First-principles data

Crystal	Functional	Result
one Mn atom filling a monovacancy 2.2 Å beneath the W(110) surface	rev-vdW-DF2	height of Mn above the clean surface's top atoms -2.22 Å; displacement of Mn from the lattice site 0.05 Å; distance from Mn to the nearest W 2.69 Å; Bader charge of Mn 0.17 e; change in the slab's magnetic moment 2.1 μB; largest displacement of a host atom 0.06 Å
Mn substituting for one Ir atom 2.2 Å beneath the stepped Ir(211) surface	rev-vdW-DF2	height of Mn above the clean surface's top atoms -2.25 Å; displacement of Mn from the lattice site 0.02 Å; distance from Mn to the nearest Ir 2.57 Å; Bader charge of Mn 0.82 e; largest displacement of a host atom 0.07 Å